Simulation summary

SCAN gives BaCa3Si8 (space group R32, rhombohedral) (remark: doubtful: it includes the strain energy of another functional's geometry) an E_mix (ref. BaSi2 and CaSi2, both P4332) of 11.81 meV per atom.